O interstitial near the amorphous HfO2/monolayer WS2 interface, 0.3 Å into the monolayer WS2 from interface 1, bonded to 3 Hf at charge +1, bonded to 3 Hf at charge -2
functional: HSE06+D3(BJ)
remark: one site in one model; one charge is only metastable; the glass itself may hold the carrier; includes a wider rearrangement of the stack; the defect moves or rebonds away from this site; not converged with the cell's size; its depth differs with its charge; this method missed its lab check
(+1/0) charge transition level above the VBM of monolayer WS2: -0.96 eV
ε(+1/0) below the CBM of monolayer WS2: 3.03 eV
trap energy E_T − E_V for the +1/0 transition, with respect to the a-HfO2 valence band: 0.31 eV
(+1/0) charge transition level below the CBM of amorphous HfO2: 5.25 eV